Crystal  Space group  Theory  Formation energy from the elements [eV/atom]
BaPbBr3Cl  P21/m  r2SCAN meta-GGA  -1.90
LiBe2BS4  I-42m  r2SCAN meta-GGA  -1.05
Cu8P  Cmcm  r2SCAN meta-GGA  0.01
SrPd$_2$P$_2$  I4/mmm  r2SCAN meta-GGA  -0.90
BiHg$_2$BeF$_7$  P1  HSE06 hybrid DFT  -2.27
Ti$_3$Ni$_{16}$Ru$_4$P$_6$  C2  r2SCAN meta-GGA  -0.55
LiBa$_2$Bi$_3$  I4mm  DFT (PBE)  -0.71
BaThP$_2$  R-3m  HSE06 hybrid DFT  -1.54